Simulation summary

With rev-vdW-DF2, we obtain for SiI2N(C(CH3)(NCH(CH3)2))(CH(CH3)2) adsorbed on the Si-terminated CoSi2(111) surface a longest Si-I bond length within the adsorbate of 2.61 Å.

Calculations on SiI3CH2CHCH2 adsorbed on Si-terminated IrSi(011) (axes b < a < c) with rev-vdW-DF2 yield a longest Si-I bond length within the adsorbate of 2.52 Å.

Calculations on SiI3N(C(CH3)(NCH3))(CH3) adsorbed on the mixed Ni/Si-terminated NiSi(111) surface with rev-vdW-DF2 (remark: a lower, chelated state may have been missed; some starts fell apart, so it may be short-lived) yield a longest Si-I bond length within the adsorbate of 2.52 Å.

Calculations on SiI2OC(CH3)(CHC(CH3)(O)) adsorbed on Sc/Si-terminated ScSi(010) (axes c < a < b) with rev-vdW-DF2 yield a longest Si-I bond length within the adsorbate of 2.79 Å.